Task: estimate the r²SCAN+rVV10 result for CsC4Bi2Se [P2/m, no. 10].
Answer: B0 48 GPa